Calculated properties

a mean-field microkinetic model on rev-vdW-DF2 (worse than guessing on published processes) gives plasma-free ALD of Rh metal on Rh(111) with the Rh(I) precursor CpRh(CO)2 and O3 (doses: 10 Pa for 2 s then 100 Pa for 10 s, with 5 s purges) (remark: this model missed its lab check; the model has no sink for the precursor's carbon, so any that stays limits growth; no growth of Rh, with solid RhO2 favoured; that may be false, as this functional puts deposition too far uphill) a net Rh deposition per ALD cycle at 100 °C of 0.00 atoms/nm².